Simulation summary

We ran r²SCAN on YCo4Al (F-43m) and found that its Im ε_inter at ħω = 0.5 eV is 112, its Im ε_inter at ħω = 0.75 eV is 76, its Im ε_inter at ħω = 1 eV is 33, its Im ε_inter at ħω = 1.25 eV is 25, its Im ε_inter at ħω = 1.5 eV is 23 and its Im ε_inter at ħω = 2 eV is 23.
When Cu2La2Sr (P4/mbm, no. 127) is calculated with r²SCAN, the Im ε_inter at ħω = 3 eV is 5.7 and the Im ε_inter at ħω = 5 eV is 4.9.
We ran r²SCAN on Tb5Ge3C (P63/mcm) and found that its Im ε_inter at ħω = 0.5 eV is 25, its Im ε_inter at ħω = 0.75 eV is 17, its Im ε_inter at ħω = 1 eV is 27, its Im ε_inter at ħω = 1.25 eV is 23, its Im ε_inter at ħω = 1.5 eV is 15 and its Im ε_inter at ħω = 2 eV is 13.
We ran r²SCAN on PdScSi2 (Cmcm, no. 63) and found that its Im ε_inter at ħω = 0.5 eV is 30, its Im ε_inter at ħω = 0.75 eV is 23, its Im ε_inter at ħω = 1 eV is 24, its Im ε_inter at ħω = 1.25 eV is 26, its Im ε_inter at ħω = 1.5 eV is 21 and its Im ε_inter at ħω = 2 eV is 16.
We ran r²SCAN on Ga6Mg2Y (P6/mmm, no. 191) and found that its Im ε_inter at ħω = 3 eV is 15 and its Im ε_inter at ħω = 5 eV is 4.8.
We ran r²SCAN on NiPTa (P2_1/m, no. 11) and found that its Im ε_inter at ħω = 3 eV is 17 and its Im ε_inter at ħω = 5 eV is 9.8.
When HfPtY (P4/nmm, no. 129) is calculated with r²SCAN, the Im ε_inter at ħω = 3 eV is 6.9 and the Im ε_inter at ħω = 5 eV is 10.
We ran r²SCAN on Ca5CdCu2 (I4/mcm, no. 140) and found that its Im ε_inter at ħω = 3 eV is 2.8 and its Im ε_inter at ħω = 5 eV is 3.2.
When Ag4Ba2MgZn3 (P-4m2, no. 115) is calculated with r²SCAN, the Im ε_inter at ħω = 3 eV is 3.8 and the Im ε_inter at ħω = 5 eV is 3.3.
When B4Mn5Sc2 (Fmmm, no. 69) is calculated with r²SCAN, the Im ε_inter at ħω = 3 eV is 14 and the Im ε_inter at ħω = 5 eV is 8.2.
We ran r²SCAN on AuScSi (P-6m2, no. 187) and found that its Im ε_inter at ħω = 3 eV is 18 and its Im ε_inter at ħω = 5 eV is 10.
When Zr5Nb (P-62m) is calculated with r²SCAN, the Im ε_inter at ħω = 0.5 eV is 74, the Im ε_inter at ħω = 0.75 eV is 51, the Im ε_inter at ħω = 1 eV is 46, the Im ε_inter at ħω = 1.25 eV is 50, the Im ε_inter at ħω = 1.5 eV is 38 and the Im ε_inter at ħω = 2 eV is 30.
We ran r²SCAN on NbRh3In2 (P4/mmm) and found that its Im ε_inter at ħω = 0.5 eV is 43, its Im ε_inter at ħω = 0.75 eV is 36, its Im ε_inter at ħω = 1 eV is 36, its Im ε_inter at ħω = 1.25 eV is 33, its Im ε_inter at ħω = 1.5 eV is 25 and its Im ε_inter at ħω = 2 eV is 23.
We ran r²SCAN on Au2InTi (Fm-3m, no. 225) and found that its Im ε_inter at ħω = 0.5 eV is 32, its Im ε_inter at ħω = 0.75 eV is 30, its Im ε_inter at ħω = 1 eV is 27, its Im ε_inter at ħω = 1.25 eV is 24, its Im ε_inter at ħω = 1.5 eV is 20 and its Im ε_inter at ħω = 2 eV is 22.
When YScCu3 (Cmcm) is calculated with r²SCAN, the Im ε_inter at ħω = 3 eV is 9.2 and the Im ε_inter at ħω = 5 eV is 5.1.
We ran r²SCAN on SrCuSn3 (I4mm) and found that its Im ε_inter at ħω = 0.5 eV is 46, its Im ε_inter at ħω = 0.75 eV is 40, its Im ε_inter at ħω = 1 eV is 27, its Im ε_inter at ħω = 1.25 eV is 20, its Im ε_inter at ħω = 1.5 eV is 25 and its Im ε_inter at ħω = 2 eV is 24.
When As5SbSc6 (C2/m, no. 12) is calculated with r²SCAN, the Im ε_inter at ħω = 0.5 eV is 4.1, the Im ε_inter at ħω = 0.75 eV is 1.1, the Im ε_inter at ħω = 1 eV is 9.7, the Im ε_inter at ħω = 1.25 eV is 15, the Im ε_inter at ħω = 1.5 eV is 16 and the Im ε_inter at ħω = 2 eV is 14.
When SrNi2P (R-3m) is calculated with r²SCAN, the Im ε_inter at ħω = 3 eV is 7.6 and the Im ε_inter at ħω = 5 eV is 3.9.
We ran r²SCAN on La4NiZn3 (P4/mmm) and found that its Im ε_inter at ħω = 3 eV is 9.2 and its Im ε_inter at ħω = 5 eV is 6.8.
We ran r²SCAN on LaYMgGa (F-43m) and found that its Im ε_inter at ħω = 0.5 eV is 9.3, its Im ε_inter at ħω = 0.75 eV is 33, its Im ε_inter at ħω = 1 eV is 32, its Im ε_inter at ħω = 1.25 eV is 29, its Im ε_inter at ħω = 1.5 eV is 29 and its Im ε_inter at ħω = 2 eV is 26.
We ran r²SCAN on AlSc3Zr4 (Immm, no. 71) and found that its Im ε_inter at ħω = 3 eV is 14 and its Im ε_inter at ħω = 5 eV is 6.4.
We ran r²SCAN on AsErPt (P6_3/mmc, no. 194) and found that its Im ε_inter at ħω = 3 eV is 12 and its Im ε_inter at ħω = 5 eV is 8.7.
When AlSb2Ti6 (P-62m, no. 189) is calculated with r²SCAN, the Im ε_inter at ħω = 3 eV is 13 and the Im ε_inter at ħω = 5 eV is 8.7.
We ran r²SCAN on Hf4N2Pt (Cmcm, no. 63) and found that its Im ε_inter at ħω = 3 eV is 10 and its Im ε_inter at ħω = 5 eV is 7.9.
When Pt12Sc3Ti (P4/mmm, no. 123) is calculated with r²SCAN, the Im ε_inter at ħω = 0.5 eV is 21, the Im ε_inter at ħω = 0.75 eV is 24, the Im ε_inter at ħω = 1 eV is 23, the Im ε_inter at ħω = 1.25 eV is 27, the Im ε_inter at ħω = 1.5 eV is 31 and the Im ε_inter at ħω = 2 eV is 32.
When As2Pd2Sr (I4/mmm, no. 139) is calculated with r²SCAN, the Im ε_inter at ħω = 3 eV is 6.9 and the Im ε_inter at ħω = 5 eV is 7.6.
When TiTeSe (P3m1) is calculated with r²SCAN+rVV10, the Im ε_inter at ħω = 3 eV is 8.7 and the Im ε_inter at ħω = 5 eV is 4.8.
We ran r²SCAN on GeNb4Ni (P4/mcc, no. 124) and found that its Im ε_inter at ħω = 3 eV is 20 and its Im ε_inter at ħω = 5 eV is 10.
When AlLa2Ni2Zn3 (Cm, no. 8) is calculated with r²SCAN, the Im ε_inter at ħω = 3 eV is 14 and the Im ε_inter at ħω = 5 eV is 6.3.
We ran r²SCAN on HoAu4 (I4/m) and found that its Im ε_inter at ħω = 0.5 eV is 12, its Im ε_inter at ħω = 0.75 eV is 18, its Im ε_inter at ħω = 1 eV is 27, its Im ε_inter at ħω = 1.25 eV is 36, its Im ε_inter at ħω = 1.5 eV is 30 and its Im ε_inter at ħω = 2 eV is 19.
When Heusler InNi2Zr (Fm-3m, no. 225) is calculated with r²SCAN, the Im ε_inter at ħω = 3 eV is 14 and the Im ε_inter at ħω = 5 eV is 9.5.
When Co2TaTi3 (P4/mmm, no. 123) is calculated with r²SCAN, the Im ε_inter at ħω = 3 eV is 23 and the Im ε_inter at ħω = 5 eV is 10.